Simulation summary

At the r2SCAN level, RuCu in Amm2 shows an electron-phonon coupling constant λ of 0.670 and an electrons' mean free path at 300 K of 2.743 nm.